Cu2ZnSnS2Te2 (Fmm2), at 4 GPa / HISS / calculated Eg^dir: 0.965 eV